compound	theory	remark	reaction threshold energy from thermochemistry at 0 K [eV]
gas-phase dissociative ionization e⁻ + Hf(NMe2)3(OEt) → Hf(NMe2)2(OEt) + NMe2⁺ (rearranged) + 2 e⁻	ωB97M-V//ωB97X-D3(BJ)	not checked against measurements	9.86
gas-phase dissociative ionization e⁻ + ScH(OiPr)2 → ScH(OiPr) + OiPr⁺ (rearranged) + 2 e⁻	ωB97M-V//ωB97X-D3(BJ)	not checked against measurements	10.65